Relaxed structures from a DFT study of the aqueous cleavage of the Si-O bond of Si(OH)3-OSi(CH3)3 (a cluster model of a silylated oxide or low-k film) by acid hydrolysis with H3O⁺; 3 further explicit waters

They can include metastable forms and fragments. Learned potentials proposed many of the starting structures.

The reactants' complex (3 C, 21 H, 8 O and 2 Si atoms, charge +1, singlet), relaxed in B3LYP-D4 in a continuum of water:
34
pbc="F F F"
C -1.65 1.414 2.642
Si -0.022 0.945 1.875
C 1.271 2.263 2.119
C 0.576 -0.711 2.478
O -0.317 0.792 0.214
Si 0.306 1.254 -1.215
O 1.738 0.44 -1.328
O -0.7 0.912 -2.438
O 0.511 2.873 -1.314
O -0.591 -1.478 -3.78
O -0.604 -2.745 -1.481
O 1.749 -2.233 -0.668
O -2.159 -1.287 -0.072
H -2.414 0.644 2.449
H -2.014 2.371 2.235
H -1.545 1.524 3.734
H 2.208 2.007 1.596
H 0.924 3.243 1.751
H 1.503 2.369 3.192
H 0.663 -0.709 3.577
H -0.123 -1.514 2.192
H 1.568 -0.948 2.06
H 2.326 0.629 -2.077
H -0.65 0.052 -2.917
H 0.996 3.336 -0.615
H 0.212 -1.609 -4.311
H -1.334 -1.643 -4.385
H 1.839 -1.266 -0.845
H -1.264 -2.19 -0.914
H -0.616 -2.336 -2.403
H 0.348 -2.57 -1.107
H 1.852 -2.334 0.291
H -1.625 -0.467 0.015
H -2.962 -1.027 -0.55

The products' complex (3 C, 21 H, 8 O and 2 Si atoms, charge +1, singlet), relaxed in B3LYP-D4 in a continuum of water:
34
pbc="F F F"
C 0.974 1.392 1.642
Si 1.729 1.452 -0.053
C 1.045 2.845 -1.079
C 3.588 1.457 -0.023
O 1.226 -0.021 -0.782
Si -2.653 -0.309 -0.701
O -2.861 -1.938 -0.766
O -3.959 0.511 -1.233
O -2.474 0.06 0.889
O 0.752 -2.207 0.593
O -0.716 -3.64 -0.916
O -0.875 -1.571 2.445
O -1.373 0.053 -1.621
H 1.356 0.537 2.222
H -0.122 1.308 1.58
H 1.216 2.316 2.193
H -0.055 2.808 -1.112
H 1.423 2.796 -2.114
H 1.344 3.817 -0.653
H 3.959 2.392 0.431
H 4.001 1.391 -1.043
H 3.98 0.611 0.565
H -3.619 -2.342 -0.316
H -4.169 0.519 -2.18
H -2.406 0.99 1.157
H 1.695 -0.281 -1.592
H 0.969 -1.365 0.08
H 0.201 -2.811 -0.041
H -0.392 -3.707 -1.829
H -1.532 -3.088 -0.962
H -1.483 -0.94 1.993
H 0.125 -1.94 1.372
H -0.445 -0.036 -1.294
H -0.449 -1.059 3.15

An intermediate (3 C, 21 H, 8 O and 2 Si atoms, charge +1, singlet), relaxed in B3LYP-D4 in a continuum of water:
34
pbc="F F F"
C 0.588 3.207 -0.934
Si 0.994 2.051 0.459
C 0.193 2.509 2.068
C 2.826 1.795 0.638
O 0.417 0.469 0.019
Si -1.245 -0.293 -0.211
O -0.789 -0.915 -1.69
O -1.951 1.184 -0.164
O -1.087 -1.223 1.143
O 2.073 -1.484 -0.124
O -2.897 -1.18 -0.425
O -2.528 -3.723 -0.326
O 0.197 -3.442 -1.042
H 1 2.833 -1.885
H -0.497 3.342 -1.051
H 1.038 4.194 -0.734
H 0.384 1.738 2.831
H 0.616 3.461 2.433
H -0.895 2.635 1.962
H 3.306 2.749 0.914
H 3.054 1.059 1.425
H 3.277 1.448 -0.305
H -0.001 -0.513 -2.086
H -2.917 1.235 -0.132
H -0.285 -1.091 1.667
H 1.14 -0.265 -0.027
H 2.488 -1.677 0.732
H 1.568 -2.294 -0.362
H -3.384 -0.985 -1.244
H -2.814 -2.205 -0.363
H -2.669 -4.087 0.563
H -1.563 -3.819 -0.5
H 0.517 -4.051 -1.725
H -0.152 -2.662 -1.525
